Formula	System	Method	Result
transition state in the aqueous cleavage of the Ge-Si bond of GeH2(SiH3)-SiH3 (a cluster model of SiGe) by HF2⁻	3 further explicit waters, etchant at 1 mol/L, direct path with no adduct; at this point: Ge-F forms, Ge-Si breaks and H transfer	ωB97M-V/SMD//B3LYP-D4	Ge-Si Wiberg bond order (bond to the leaving group) 0.17; intrinsic atomic orbital charge on the central Ge 0.62 e; intrinsic atomic orbital charge on the leaving Si -0.04 e; Ge-F Wiberg bond order (forming bond) 0.49
first saddle point along the Ge–Si bond-breaking path for Ge(OH)₂F-SiH₃ (SiGe cluster model) + F⁻ in water	3 further explicit waters, etchant at 1 mol/L, associative path; at this point: Ge-F forms	ωB97M-V/SMD//B3LYP-D4	Ge-Si Wiberg bond order (bond to the leaving group) 0.90; intrinsic atomic orbital charge on the central Ge 1.37 e; intrinsic atomic orbital charge on the leaving Si 0.42 e; Ge-F Wiberg bond order (forming bond) 0.16
second transition state for Ge–Si bond cleavage by aqueous F⁻ in the SiGe cluster model Ge(SiH₃)(OH)₂-SiH₃	4 further explicit waters, etchant at 1 mol/L, associative path; at this point: Ge-Si breaks	ωB97M-V/SMD//B3LYP-D4	Ge-Si Wiberg bond order (bond to the leaving group) 0.12; intrinsic atomic orbital charge on the central Ge 1.32 e; intrinsic atomic orbital charge on the leaving Si -0.28 e
second transition state in the aqueous oxidation of the Ge-Si bond of GeH2-Si on an edge of a ten-atom cage cut from silicon and capped with H, as on a (100) face, with Si elsewhere (a cluster model of SiGe) by HO2⁻	3 further explicit waters, etchant at 1 mol/L, multistep oxidation; at this point: Ge-O forms, Ge-Si breaks and O-O breaks	ωB97M-V/SMD//B3LYP-D4	Ge-Si Wiberg bond order (bond to the leaving group) 0.33; intrinsic atomic orbital charge on the central Ge -0.17 e; intrinsic atomic orbital charge on the leaving Si 0.58 e; Ge-O Wiberg bond order (forming bond) 0.16
intermediate in the aqueous oxidation of the Ge-Si bond of GeH(SiH3)(OH)-SiH3 (a cluster model of SiGe) by peracetic acid	3 further explicit waters, etchant at 1 mol/L, multistep oxidation; at this point: with the bond whole	ωB97M-V/SMD//B3LYP-D4	Ge-Si Wiberg bond order (bond to the leaving group) 0.87; intrinsic atomic orbital charge on the central Ge 0.37 e; intrinsic atomic orbital charge on the leaving Si 0.60 e
second transition state in the aqueous oxidation of the Ge-Si bond of GeH-Si at a corner of a ten-atom cage cut from silicon and capped with H, as on a (111) face, with Si elsewhere (a cluster model of SiGe) by H2O2	3 further explicit waters, etchant at 1 mol/L, multistep oxidation; at this point: Ge-O forms, Ge-Si breaks, O-O breaks and 2 H transfers	ωB97M-V/SMD//B3LYP-D4	Ge-Si Wiberg bond order (bond to the leaving group) 0.56; intrinsic atomic orbital charge on the central Ge -0.21 e; intrinsic atomic orbital charge on the leaving Si 0.66 e; Ge-O Wiberg bond order (forming bond) 0.13
the transition state in the aqueous cleavage of the Ge-Si bond of GeH2(SiH3)-SiH3 (a cluster model of SiGe) by HF with HCl	3 further explicit waters, etchant at 1 mol/L, its parts already together, direct path with no adduct; at this point: Ge-F forms, Ge-Si breaks and 3 H transfers	ωB97M-V/SMD//B3LYP-D4	Ge-Si Wiberg bond order (bond to the leaving group) 0.51; intrinsic atomic orbital charge on the central Ge 0.28 e; intrinsic atomic orbital charge on the leaving Si 0.53 e; Ge-F Wiberg bond order (forming bond) 0.06
the second transition state in the aqueous oxidation of the Ge-Si bond of GeH3-SiH3 (a cluster model of SiGe) by HO2⁻	3 further explicit waters, etchant at 1 mol/L, multistep oxidation; at this point: Ge-O forms, Ge-Si breaks, O-O breaks and H transfer	ωB97M-V/SMD//B3LYP-D4	Ge-Si Wiberg bond order (bond to the leaving group) 0.61; intrinsic atomic orbital charge on the central Ge 0.05 e; intrinsic atomic orbital charge on the leaving Si 0.75 e; Ge-O Wiberg bond order (forming bond) 0.14
first transition state in the aqueous oxidation of the Ge-Si bond of Ge(SiH3)(OH)2-SiH3 (a cluster model of SiGe) by peracetic acid with HF	3 further explicit waters, etchant at 1 mol/L, its parts already together, multistep oxidation; at this point: Si-O forms	ωB97M-V/SMD//B3LYP-D4	Ge-Si Wiberg bond order (bond to the leaving group) 0.94; intrinsic atomic orbital charge on the central Ge 0.81 e; intrinsic atomic orbital charge on the leaving Si 0.50 e
the second transition state in the aqueous oxidation of the Ge-Si bond of Ge(SiH3)(OH)2-SiH3 (a cluster model of SiGe) by HO2⁻	4 further explicit waters, etchant at 1 mol/L, multistep oxidation; at this point: Ge-O forms, Ge-Si breaks, O-O breaks and H transfer	ωB97M-V/SMD//B3LYP-D4	Ge-Si Wiberg bond order (bond to the leaving group) 0.41; intrinsic atomic orbital charge on the central Ge 0.64 e; intrinsic atomic orbital charge on the leaving Si 0.82 e; Ge-O Wiberg bond order (forming bond) 0.17